Simulation summary

[HSE06 on r2SCAN+rVV10 geometries] the 180° domain wall on (11-20) in wurtzite AlN, the armchair inversion boundary, at -2% biaxial strain across the polar axis (remark: not checked against measurements): domain wall energy = 319 mJ/m², ΔE‡ for a one-step displacement of the whole domain wall, per wall area = 369.9 mJ/m²
[r²SCAN] wurtzite-structure AlN with 16.7% of its cation sites occupied by Lu, zero stress, one Al₄₀Lu₈N₄₈ special quasirandom structure (SQS), single-domain (remark: not checked against measurements): 33 component of the piezoelectric stress tensor e = 1.79 C m⁻², 31 component of the piezoelectric stress tensor e = -0.67 C m⁻², 15 component of the piezoelectric stress tensor e = -0.30 C m⁻², e31,f piezoelectric coefficient of a substrate-clamped film = -1.41 C m⁻²
[optB88-vdW on rev-vdW-DF2 geometries] TiO₂(101) (anatase, clean surface), ordered monolayer of the phosphonic acid C18H39O3P (R-PO(OH)2 → RPO3H* + H*, R = octadecyl, H* on a surface anion) (remark: this kind of calculation missed its lab check; at one density or more, protons moved, so the layer isn't quite the equation's product): surface density that minimises the energy per adsorbed molecule (2.58, 3.45 and 5.17 compared) = 2.58 molecules/nm²
[r2SCAN+rVV10] antipolar orthorhombic (Pbca) ZrO2 with Ga on 6.25% of the cation sites and Ta on 6.25% of the cation sites, stress-free, one quasi-random Zr28Ga2Ta2O64 cell: CN_eff(Ga) = 5.9, average bond length lav of Ga = 2.056 Å, CN_eff(Zr) = 6.8, average bond length lav of Zr = 2.146 Å, CN_eff(Ta) = 6.7, average bond length lav of Ta = 2.047 Å